Calculated properties

With r2SCAN meta-GGA, we obtain for Ar segregated at the Σ5 (210)[001] symmetric tilt grain boundary in bcc Mo (solute coverage of one atom per 0.89 nm²) (remark: not checked against measurements) a free-surface segregation energy, ΔE_seg^FS, relative to substitutional solute in bulk Mo, with the solute where cleavage leaves it (negative = segregation favored) of -8.66 eV.